Simulation summary

formula, theory, "theoretical direct gap Eg,dir [eV]"
thortveitite-type scandium disilicate, LDA, 4.483